First-principles data

DFT (r2SCAN) run on FeB-type TiSi (space group Pnma), +2% uniaxial strain along [001] finished: volume = 14.9 Å³/atom
LAK run on Sc2GaY2N5 (space group #139) finished: volume = 12.9 Å³/atom